Computed values

Within HSE06 on r2SCAN geometries, SnO2:W (P42/mnm, 6.25% of the Sn sublattice, [W] = 1.7×10²¹ cm⁻³) (non-SOC calculation, ordered array of neutral impurities, host at its undoped r2SCAN lattice constants) (remark: not checked against measurements; dopant states pin the Fermi level, so the carrier count is an estimate) is found to have a mean energy of the second-lowest minority-spin W d level in the conduction band (above the valence band edge) of 6.41 eV, a bottom of the second-lowest minority-spin W d level in the conduction band (above the valence band edge) of 6.00 eV, a top of the second-lowest minority-spin W d level in the conduction band (above the valence band edge) of 6.90 eV, a filling of the second-lowest minority-spin W d level in the conduction band of 0.0 % and a share on W of the second-lowest minority-spin W d level in the conduction band of 53 %.